crystal, space group, system, method, remark, result
a-HfO2 on a-InGa3Zn2O8, -, O atom (bonded to 1 H at 1.00 Å and 3 Hf at 2.17 to 2.31 Å; bonded to the added H; 3.3 Å into the amorphous HfO2 from the interface) at an O vacancy with added 2 H (charge +4; 1.0 Å into the amorphous HfO2 from the interface) in a stack, r2SCAN ΔSCF on HSE06 geometries, atoms' shifts narrowly missed their lab check; one small model of the interface; includes a wider rearrangement of the stack; the passivant doesn't stay bonded at the defect, core-level O 1s binding-energy shift (relative to the same atom without the defect) 1.91 eV
α-quartz SiO2, No. 154, "substitutional Mg impurity at the Si site paired with a substitutional Ga impurity at the Si site (MgSi–GaSi), charge 0, spin 1/2, about C1 symmetry, nucleus: Si with 4 O at 1.56 to 1.64 Å, 3.96 Å from the atom with the most spin", PBEsol on HSE06 geometries, the isotropic part lacks core polarization, isotropic ²⁹Si hyperfine coupling a 0.20 MHz; axial ²⁹Si hyperfine coupling b (A∥ = a + 2b) -0.25 MHz
HfSiO4, No. 141, "Si antisite on the Hf site paired with a Si antisite on the Hf site (SiHf–SiHf), charge +2, spin 1, about C1 symmetry, nucleus: O with 1 Si at 1.70 Å and 1 Hf at 2.36 Å, with the most spin", PBEsol on HSE06 geometries, -, isotropic ¹⁷O hyperfine coupling a -9.67 MHz; axial ¹⁷O hyperfine coupling b (A∥ = a + 2b) -45.4 MHz; quadrupole coupling eQVzz/h of ¹⁷O -9.40 MHz; net spin on the atom (in its Voronoi cell) 0.661 electrons
monoclinic HfO2, No. 14, "substitutional F impurity at the O site paired with a substitutional Ca impurity at the Hf site (FO–CaHf), charge 0, spin 1/2, on the O site with 3 Hf at a mean 2.08 Å, about C1 symmetry, nucleus: Hf with 7 O at 2.04 to 2.24 Å, 3.19 Å from the atom with the most spin", HSE06, this charge is never the stable one; the isotropic part lacks core polarization, isotropic ¹⁷⁷Hf hyperfine coupling a -5.84 MHz; axial ¹⁷⁷Hf hyperfine coupling b (A∥ = a + 2b) -0.24 MHz